* MgBeZn2Te4 (R3m): PET-OMAD-S (machine-learned potential) cell volume per atom 27.7 Å³ per atom
* GaSnSb (P-3m1, No. 164), -1.5% [1-100] uniaxial strain: DFT (LDA) cell volume per atom 29.5 Å³ per atom
* CaAuCuSi2 (F222): PET-OMat-S (machine-learned potential) highest zone-center phonon frequency of the computed cell 434.7 cm^-1
* LaMg6Al2 (P4/mmm): PET-OMat-S (machine-learned potential) formation enthalpy -0.14 eV atom⁻¹
* Sc2GaAl3 (R-3m, No. 166): DFT-PBEsol density of electronic states g(E) within roughly 0.2 eV on either side of the Fermi level 0.574 states/eV per atom, G_H 73.17 GPa, Hill-averaged Young's modulus 173.9 GPa, elastic stiffness constant C11 190.2 GPa, elastic stiffness constant C12 43.15 GPa, elastic stiffness constant C13 45.34 GPa
* BaAgAsSe3 (P21/m): DFT-PBEsol frequency of the lowest Γ-point optical mode (negative values denote imaginary frequencies) -38.98 cm^-1
* LaZnSbN (R3m, No. 160): BLYP formation enthalpy -0.78 eV atom⁻¹
* MnAuF6 (R-3, No. 148): DFT (LDA) cell volume per atom 11.5 Å³ per atom